DFT results

compound & symmetry & case & functional & workfunction [eV] & experiment \\
\hline
Tc & Fm-3m & (001) surface, 7.7 Å film & PBE & 4.5 & Tc (P63/mmc): work function = 4.88 eV (polycrystal) \\